{"compound": "Sr2Pt2ZnAl", "space_group": "Ibam", "method": "r2SCAN", "volume-specific absorption cross-section σ_abs/V of a small sphere in H₂O (400–700 nm) [μm²/μm³]": 25, "volume-specific absorption cross-section σ_abs/V of a small sphere in H₂O (700–1350 nm) [μm²/μm³]": 5.2}
{"compound": "Ag6ZnGa8", "space_group": "R-3", "method": "r2SCAN", "volume-specific absorption cross-section σ_abs/V of a small sphere in H₂O (400–700 nm) [μm²/μm³]": 8.6, "volume-specific absorption cross-section σ_abs/V of a small sphere in H₂O (700–1350 nm) [μm²/μm³]": 2.4}
{"compound": "CaScHfPt2", "space_group": "I-4m2", "method": "r2SCAN", "volume-specific absorption cross-section σ_abs/V of a small sphere in H₂O (400–700 nm) [μm²/μm³]": 21, "volume-specific absorption cross-section σ_abs/V of a small sphere in H₂O (700–1350 nm) [μm²/μm³]": 8.1}
{"compound": "Ca2InSn3", "space_group": "Cmmm", "method": "r2SCAN", "volume-specific absorption cross-section σ_abs/V of a small sphere in H₂O (400–700 nm) [μm²/μm³]": 16, "volume-specific absorption cross-section σ_abs/V of a small sphere in H₂O (700–1350 nm) [μm²/μm³]": 3.5}
{"compound": "Th5Pb4", "space_group": "P6_3/mcm", "method": "r2SCAN", "volume-specific absorption cross-section σ_abs/V of a small sphere in H₂O (400–700 nm) [μm²/μm³]": 14, "volume-specific absorption cross-section σ_abs/V of a small sphere in H₂O (700–1350 nm) [μm²/μm³]": 4.3}
{"compound": "Ti2Pd4Zn3", "space_group": "C2/m", "method": "r2SCAN", "volume-specific absorption cross-section σ_abs/V of a small sphere in H₂O (400–700 nm) [μm²/μm³]": 12, "volume-specific absorption cross-section σ_abs/V of a small sphere in H₂O (700–1350 nm) [μm²/μm³]": 4.2}
{"compound": "SrRu2IrGa4", "space_group": "R-3m", "method": "r2SCAN", "volume-specific absorption cross-section σ_abs/V of a small sphere in H₂O (400–700 nm) [μm²/μm³]": 18, "volume-specific absorption cross-section σ_abs/V of a small sphere in H₂O (700–1350 nm) [μm²/μm³]": 5.9}
{"compound": "ZrNb2AlB8", "space_group": "P6/mmm", "method": "r2SCAN", "volume-specific absorption cross-section σ_abs/V of a small sphere in H₂O (400–700 nm) [μm²/μm³]": 13, "volume-specific absorption cross-section σ_abs/V of a small sphere in H₂O (700–1350 nm) [μm²/μm³]": 5.4}
{"compound": "Mg2Pt9Sn", "space_group": "P4/mmm", "method": "r2SCAN", "volume-specific absorption cross-section σ_abs/V of a small sphere in H₂O (400–700 nm) [μm²/μm³]": 12, "volume-specific absorption cross-section σ_abs/V of a small sphere in H₂O (700–1350 nm) [μm²/μm³]": 4.4}
{"compound": "LaYMgZn", "space_group": "F-43m", "method": "r2SCAN", "volume-specific absorption cross-section σ_abs/V of a small sphere in H₂O (400–700 nm) [μm²/μm³]": 17, "volume-specific absorption cross-section σ_abs/V of a small sphere in H₂O (700–1350 nm) [μm²/μm³]": 6.2}
{"compound": "BaTeSe2", "space_group": "C222", "method": "r²SCAN+rVV10", "volume-specific absorption cross-section σ_abs/V of a small sphere in H₂O (400–700 nm) [μm²/μm³]": 17, "volume-specific absorption cross-section σ_abs/V of a small sphere in H₂O (700–1350 nm) [μm²/μm³]": 7.4}
{"compound": "Ti3Si4", "space_group": "Cmcm", "method": "r2SCAN", "volume-specific absorption cross-section σ_abs/V of a small sphere in H₂O (400–700 nm) [μm²/μm³]": 12, "volume-specific absorption cross-section σ_abs/V of a small sphere in H₂O (700–1350 nm) [μm²/μm³]": 4.8}
{"compound": "Sc4NCl5", "space_group": "C2/m", "method": "r2SCAN", "volume-specific absorption cross-section σ_abs/V of a small sphere in H₂O (400–700 nm) [μm²/μm³]": 31, "volume-specific absorption cross-section σ_abs/V of a small sphere in H₂O (700–1350 nm) [μm²/μm³]": 9.8}
{"compound": "CaIr2Al4", "space_group": "Pnma", "method": "r2SCAN", "volume-specific absorption cross-section σ_abs/V of a small sphere in H₂O (400–700 nm) [μm²/μm³]": 21, "volume-specific absorption cross-section σ_abs/V of a small sphere in H₂O (700–1350 nm) [μm²/μm³]": 4.1}
{"compound": "Ta3AsSe3", "space_group": "P6_3/m", "method": "r2SCAN", "volume-specific absorption cross-section σ_abs/V of a small sphere in H₂O (400–700 nm) [μm²/μm³]": 15, "volume-specific absorption cross-section σ_abs/V of a small sphere in H₂O (700–1350 nm) [μm²/μm³]": 5.4}
{"compound": "PdGaAl", "space_group": "F-43m", "method": "r2SCAN", "volume-specific absorption cross-section σ_abs/V of a small sphere in H₂O (400–700 nm) [μm²/μm³]": 32, "volume-specific absorption cross-section σ_abs/V of a small sphere in H₂O (700–1350 nm) [μm²/μm³]": 1.0}